DFT results

1. Ba₃SrSb₂O₉ (space group No. 2): r²SCAN avg. on-site spring constant k of Ba 80 N/m, avg. on-site spring constant k of Sr 176 N/m, avg. on-site spring constant k of Sb 601 N/m, avg. on-site spring constant k of O 179 N/m
2. CuMg2V2O8 (space group P21/c): r²SCAN avg. on-site spring constant k of Cu 199 N/m, avg. on-site spring constant k of Mg 154 N/m, avg. on-site spring constant k of V 761 N/m, avg. on-site spring constant k of O 247 N/m